According to DFT-PBEsol, the (100) Al2InSb3 surface (I-4m2) (6.7 Å film) has a specific surface energy of 0.58 J/m2.